DFT results

Q: What does HSE06 hybrid DFT give for a Ga(Sn)-In(Sn) pair in rutile tin dioxide?
A: The (2−/−) charge transition level above the VBM is 1.36 eV and the (2−/−) charge transition level below the CBM is 1.48 eV.

Task: estimate the HSE06 hybrid DFT result for a S(In) center in In3 S6 Y1 in P21/m (site 2e at 0.6 0.25 0.17).
Answer: (+/3+) charge transition level above the VBM 0.59 eV, (+/3+) charge transition level below the CBM 1.39 eV, (−/+) charge transition level above the VBM 0.81 eV and (−/+) charge transition level below the CBM 1.16 eV

Task: estimate the HSE06 hybrid DFT result for Mg on Ag's site in AgMg2InSe4 in I-42m.
Answer: (0/+) charge transition level above the VBM 2.18 eV and (0/+) charge transition level below the CBM 0.04 eV

Task: estimate the HSE06 hybrid DFT result for a F(Te) center in Cu2 Te3 Zr1 in C2/m (site 4i at 0.42 0 0.64).
Answer: (0/+) charge transition level above the VBM 0.24 eV and (0/+) charge transition level below the CBM 0.06 eV

Task: estimate the HSE06 hybrid DFT result for Ag on Zn's site next to F on O's site in wurtzite ZnO in P63mc.
Answer: (0/+) charge transition level above the VBM 0.75 eV and (0/+) charge transition level below the CBM 1.78 eV

Task: estimate the HSE06 hybrid DFT result for a K(Ba) center in Ba3 P2 Se8 in P21/c (site 4e at 0.42 0.52 0.33) (remark: further charges may be stable).
Answer: (−/0) charge transition level above the VBM 0.07 eV and (−/0) charge transition level below the CBM 1.97 eV

Q: What does r²SCAN with HSE06 band edges give for a V(O) center in andalusite-type Al2GeO5 (site 4g at 0.07 0.14 0) (remark: further charges may be stable; The perfect crystal gains by a distortion that a defect or a carrier set off in another calculation, so it is probably unstable at 0 K, and these numbers are for the undistorted form)?
A: The (+/2+) charge transition level above the VBM is 2.47 eV, the (+/2+) charge transition level below the CBM is 3.23 eV, the (0/+) charge transition level above the VBM is 2.65 eV and the (0/+) charge transition level below the CBM is 3.05 eV.

Q: What does HSE06 hybrid DFT give for Si on N's site in BaSiN2 in Cmce (site 8f at 0 0.1 0.42) (remark: further charges may be stable)?
A: The (0/3+) charge transition level above the VBM is 1.00 eV, the (0/3+) charge transition level below the CBM is 3.12 eV, the (−/0) charge transition level above the VBM is 1.99 eV and the (−/0) charge transition level below the CBM is 2.13 eV.